Computed values

monoclinic MoV3O8 (C2/m, No. 12)
functional: r2SCAN
shortest V–neighbor distance in the first coordination shell: 1.930 Å
d_max from V to its first coordination shell: 1.978 Å

rhombohedral FeNiHf2O6 (R3, No. 146)
functional: PBEsol
a-axis length: 5.305 Å
unit cell dimension c: 13.77 Å
crystal density: 8.421 g cm⁻³
mean NN distance: 2.035 Å
shortest Ni–neighbor distance in the first coordination shell: 2.087 Å
d_max from Ni to its first coordination shell: 2.127 Å

rhombohedral CSi5N8 (R-3m, No. 166)
functional: GFN1-xTB (tight binding)
lowest optical phonon frequency at Γ (imaginary shown as negative): -699.4 cm^-1

trigonal ordered HgS0.5Te0.5 (P3m1, No. 156)
functional: PET-OMat-S (machine-learned potential)
volume: 31.9 Å3/atom

tetragonal ordered Sn0.5Ge0.5 (I-4m2, No. 119)
functional: PBE
a-axis length: 5.537 Å
unit cell dimension c: 3.100 Å
crystal density: 6.686 g cm⁻³
mean NN distance: 2.875 Å
shortest Sn–neighbor distance in the first coordination shell: 2.875 Å
d_max from Sn to its first coordination shell: 3.100 Å

monoclinic Ni3Cu4 (C2/m, No. 12), +1% uniaxial strain along [010]
functional: PET-OMat-S (machine-learned potential)
volume: 11.3 Å3/atom

tetragonal WReO6 (P4/mmm, No. 123), +1.5% biaxial strain in the (001) plane, other dimensions held
functional: PBE
mean NN distance: 1.903 Å
shortest W–neighbor distance in the first coordination shell: 1.899 Å
d_max from W to its first coordination shell: 1.951 Å

2H-lead diiodide, -3.6% biaxial strain in the (0001) plane
functional: PBE+D3(BJ)
ε(0): 14.8
experimental value: unstrained PbI2 (hexagonal, P-3m1): static permittivity = 21

tetragonal RuCoNi2Si8 (P4mm, No. 99), -0.5% biaxial strain in the (001) plane
functional: PBE
out-of-plane strain normal to (001): 0.609 %

tetragonal KLaCr2O6 (P4/mmm, No. 123), at 8 GPa
functional: PBE
a-axis length: 3.824 Å
unit cell dimension c: 7.482 Å
crystal density: 5.738 g cm⁻³
mean NN distance: 2.032 Å
shortest O–neighbor distance in the first coordination shell: 1.801 Å
d_max from O to its first coordination shell: 1.940 Å

monoclinic Pd4AuAgSn4 (Pm, No. 6), +1.5% shear strain between [100] and [010]
functional: r2SCAN
electronic density of states near the Fermi level (within about 0.2 eV): 0.327 states/eV per atom
energy relative to the unstrained structure: 0.227 meV/atom
τ: 0.258 GPa

tetragonal HfSnO4 (I4_1/a, No. 88), at 8 GPa
functional: MS2
electron effective mass m*: 0.39 m0